DFT results

## low-density a-InGaZnO4 model with ρ = 4.75 g·cm⁻³, O atom (bonded to 1 In and 2 Ga at 1.86 to 2.14 Å), defect-free, quenched sample 4
r2SCAN with semicore states results
remark: such values missed their lab check; a learned potential made the glass
C_Q(¹⁷O): 5.79 MHz